{"compound": "gas-phase reaction NFCl2 → NFCl + Cl", "method": "a collision-limit estimate on r2SCAN-D4//PBE0-D3(BJ)", "remark": "not checked against measurements", "upper bound on log10(k∞/s⁻¹) at 200 °C": 1.7, "upper bound on log10(k∞/s⁻¹) at 300 °C": 4.3, "upper bound on log10(k∞/s⁻¹) at 400 °C": 6.2}
{"compound": "a-InGaZnO4 (low density, 4.75 g/cc)", "system": "Zn atom (bonded to 5 O; to 4 O without the defect; 2.54 Å from the defect) at interstitial H (charge -1; as a hydroxyl; nearest metals Zn at 2.5 Å, Zn at 2.5 Å, Zn at 3.2 Å, Ga at 3.6 Å and In at 3.6 Å)", "method": "r²SCAN", "remark": "such values missed their lab check; a learned potential made the glass; metals trap two of the electrons, and in HSE06 such forms are almost never as stable as charge +1", "zinc-67 quadrupolar coupling C_Q [MHz]": -9.6, "EFG asymmetry parameter η": 0.69}
{"compound": "gas-phase dissociative electron attachment e⁻ + TMCTS → C3H13O4Si4⁻ (SMILES C[SiH]1O[SiH]O[SiH](C)O[SiH](C)O1) + CH3", "system": "parent molecule: 2,4,6,8-tetramethylcyclotetrasiloxane", "method": "B2GP-PLYP-D3(BJ)//ωB97X-D3(BJ)", "remark": "not checked against measurements", "0 K thermochemical threshold energy [eV]": 2.49}
{"compound": "native oxide of tungsten, modeled as amorphous WO3 with 4.1 OH per nm²", "system": "reaction Ru(tmm)(CO)3 → Ru(tmm)(CO)2* + CO (Ru(tmm)(CO)3 = tricarbonyl(trimethylenemethane)ruthenium) at a full inhibitor layer of acetic acid (bound by AcOH + OH* → C2H3O2* + H2O; 3.4 per nm²), less one molecule per cell,, 1.46 nm² cell", "method": "optB88-vdW//r2SCAN+rVV10", "remark": "not checked against measurements; one patch of a glass that a learned potential made", "reaction energy with the products still adsorbed, referenced to the separated reactants [eV]": 0.38}
{"compound": "gaseous tetraethoxohafnium (Hf(OEt)4)", "system": "O atom (bonded to C and Hf; one of 4 alike), isolated molecule", "method": "RPBE ΔSCF on r2SCAN+rVV10 geometries", "remark": "its lab check passed, but lacked some of these elements", "O 1s core-electron binding energy (CEBE) relative to vacuum after calibration to a single measured line [eV]": 536.44, "oxygen 1s core-electron binding energy shift (ΔCEBE) from O bonded to 2 H in gaseous H2O [eV]": -3.46}
{"compound": "layered h-GaN (constrained flat) with 50% Sc on the cation sublattice and the dopants successively filling adjacent c-planes", "system": "stress-free, Ga24Sc24N48 cell", "method": "r2SCAN+rVV10", "unit-cell dimension a [angstrom]": 3.579, "cell parameter c [angstrom]": 4.362}
{"compound": "hydroxylated rutile SnO2(110), with 4.7 terminal OH and 4.7 bridging OH per nm²", "system": "adsorbed product of the step O-H* + MoO2Cl2 → O-MoO2Cl* + HCl, coverage 0.78 per nm²", "method": "r2SCAN on r2SCAN+rVV10 geometries", "remark": "the product may have lower forms", "change in vacuum level on adsorption (after minus before) [eV]": 0.66}
{"compound": "NaCl", "space_group": "Fm-3m", "system": "cleavage on the (111) plane, cut between atomic planes 1.62 Å apart, with Na outermost on one side and Cl on the other", "method": "r²SCAN", "cleavage stress σ at an opening of 1.4 Å (unrelaxed) [GPa]": 12.4, "cleavage stress σ at an opening of 1.47 Å (unrelaxed) [GPa]": 12.3, "cleavage stress σ at an opening of 1.9 Å (unrelaxed) [GPa]": 11.6, "cleavage stress σ at an opening of 2.6 Å (unrelaxed) [GPa]": 8.07, "cleavage stress σ at an opening of 3.6 Å (unrelaxed) [GPa]": 3.20}
{"compound": "isolated Na⁰–Ag⁰ atom pair", "system": "lowest electronic state found, classical scattering by the repulsive part of the potential, by centre-of-mass energy", "method": "scalar-relativistic MP2", "remark": "not checked against measurements", "momentum-transfer cross section at 100 eV [Å²]": 3.53, "momentum-transfer cross section at 300 eV [Å²]": 2.07, "momentum-transfer cross section at 1000 eV [Å²]": 1.02, "momentum-transfer cross section at 3000 eV [Å²]": 0.482}
{"compound": "amorphous In-Ga-Zn oxide (In:Ga:Zn = 4:1:1)", "system": "O atom (bonded to 2 In and 1 Ga at 1.90 to 2.09 Å), defect-free, quenched sample 3", "method": "r2SCAN with semicore states", "remark": "such values missed their lab check; a learned potential made the glass", "¹⁷O NMR quadrupolar coupling parameter C_Q [MHz]": 4.77}
{"compound": "bare (100) face of TiN", "system": "full inhibitor layer of butyl(dimethylamino)dimethylsilane (bound by SiMe2(nBu)(NMe2) → SiC8H20N* + ½ H2), 1.78 nm² cell, 1.7 molecules per nm²", "method": "r2SCAN+rVV10", "remark": "this layer may not form", "E_vac − EF [eV]": 2.64}
{"compound": "the reaction Mo(PhEt)2* → Mo(PhEt)* + PhEt* on Mo(110) precovered with 9.1 H per nm²", "system": "1.75 nm² cell, PhEt: ethylbenzene", "method": "harmonic transition-state theory on optB88-vdW//rev-vdW-DF2", "remark": "the same calculation in rev-vdW-DF2 missed its lab check on clean surfaces' barriers; the path may rise further; only an estimate, as no saddle converged; may be too fast, as any rise to the separated fragments isn't counted", "log₁₀ of the forward rate constant kf (s⁻¹) at 200 °C": -0.1, "log₁₀ of the forward rate constant kf (s⁻¹) at 300 °C": 2.1, "log₁₀ of the forward rate constant kf (s⁻¹) at 400 °C": 3.6}
{"compound": "gaseous FeCl3", "system": "name: iron trichloride", "method": "binary-encounter-Bethe (BEB) theory on Hartree-Fock orbitals with an ωB97M-V threshold", "remark": "not checked against measurements; Hartree-Fock's electronic state may differ from DFT's", "electron-impact ionization rate constant (Maxwellian EEDF, Te = 2 eV) [m³/s]": 1.3e-16, "electron-impact ionization rate constant (Maxwellian EEDF, Te = 3 eV) [m³/s]": 1.5e-15, "electron-impact ionization rate constant (Maxwellian EEDF, Te = 5 eV) [m³/s]": 1.3e-14, "electron-impact ionization rate constant (Maxwellian EEDF, Te = 10 eV) [m³/s]": 7.4e-14}
{"compound": "W in place of one Si atom 3.0 Å below the Si-terminated NiSi2(111) surface", "system": "W relaxes off the site", "method": "BEEF-vdW on rescaled rev-vdW-DF2 geometries", "remark": "the same calculation in rev-vdW-DF2 missed its lab check on pure metals", "substitutional formation energy E_form (W supplied by solid tungsten, Si removed to solid silicon) [eV]": 1.38, "ΔE_seg (this site minus the equivalent site at 4.6 Å depth) [eV]": 0.10}
{"compound": "gaseous AlOI", "system": "name: iodooxoaluminium", "method": "binary-encounter-Bethe (BEB) theory on Hartree-Fock orbitals with an ωB97M-V threshold", "remark": "not checked against measurements", "total ionization cross section at an incident electron energy of 10 eV [Å²]": 0.0554, "total ionization cross section at an incident electron energy of 12 eV [Å²]": 0.518, "total ionization cross section at an incident electron energy of 15 eV [Å²]": 2.10, "total ionization cross section at an incident electron energy of 20 eV [Å²]": 4.50, "total ionization cross section at an incident electron energy of 30 eV [Å²]": 7.26, "total ionization cross section at an incident electron energy of 50 eV [Å²]": 9.16}
{"compound": "Y monomer on monolayer MoS2", "method": "HSE06+D3(BJ)//r2SCAN+rVV10", "remark": "the same calculation in r2SCAN+rVV10 missed its lab check on metal adatoms; the program warned about an electronic state", "Eb of the adatom relative to the free atom (negative = bound) [eV]": -2.724}